DFT results

Compound & Symmetry & Method & Volume [Å³/atom] \\
\hline
KScSn2O6 & P4/mmm & r2SCAN & 12.7 \\